Simulation summary

WTaB [Cmcm, No. 63] by DFT (r2SCAN) -> magnetic moment 0.00 μ_B/atom
Cd$_{3}$Te$_{2}$S [P3m1, No. 156] by derived from AMSET without the carriers' screening of phonons (r²SCAN's bands fitted to HSE06's, with spin-orbit coupling), and from the phonons' Boltzmann equation (r²SCAN) -> peak n-type ZT at 600 K with the lattice thermal conductivity scaled from 300 K 0.133